amorphous In-Ga-O with In:Ga = 2:1, O atom (bonded to 3 In and 1 Ga; 3.35 Å from the defect) at interstitial H (charge +1; as a hydroxyl; nearest metals In at 2.5 Å, In at 2.6 Å, In at 2.8 Å, Ga at 2.8 Å and In at 3.1 Å) / HSE06 on r2SCAN geometries (remark: such values missed their lab check; a learned potential made the glass) / NQCC C_Q for ¹⁷O 3.86 MHz